Calculations on the titanium-lithium pair (Ti_Hf–Liᵢ) in monoclinic hafnium oxide (charge -1, spin 1, about C1 symmetry, nucleus: Ti with 7 O at 2.09 to 2.38 Å and 1 Li at 2.31 Å, part of the defect and with the most spin) with r2SCAN on HSE06 geometries yield a site spin magnetisation (Voronoi-cell integration) of 1.499 electrons.
With optB88-vdW//rev-vdW-DF2, we obtain for the reaction Ni(CH2CHCH2)(Cp)* → Ni(CH2CHCH2)* + (Cp)* on Ni/Si-terminated NiSi(111) precovered with 2.6 H per nm² (supercell area of 1.16 nm²) (remark: the same calculation in rev-vdW-DF2 missed its lab check on clean surfaces' barriers; the layer rearranges into a higher form than its reference, and a lower one may exist; the barrier may be too high, as the path starts above the reactants' lowest state; DFT didn't follow the whole path) a forward barrier Ea,fwd, referenced to the adsorbed reactant of 0.59 eV.
With DD-r2SCAN, we obtain for substitutional technetium on the titanium site (TcTi) in tetragonal strontium titanate (net spin moment: 0 μB for charge +3, 1 μB for charge +2) (remark: depends on the cell's size; may include a distortion of the host itself; such values missed their lab check) a vertical emission energy for recombination of a conduction band electron with the defect in charge state +3 of 1.57 eV, a vertical photoionization energy for electron emission from charge state +2 of 3.34 eV, a vertical emission energy for recombination of a valence band hole with the defect in charge state +2 of 0.41 eV and a Franck-Condon photoionization energy for hole release from charge +3 of 2.18 eV.
Calculations on InSb (F-43m) with B on 3.12% of the In sites (4.5×10²⁰ cm⁻³) (periodic array of neutral dopants, at the undoped r2SCAN+rVV10 lattice, no spin-orbit coupling) with TASK on r2SCAN geometries (remark: the same calculation in HSE06 missed its lab check) yield a calculated dopant-induced band-gap change ΔEg between host-derived band edges of -0.179 eV.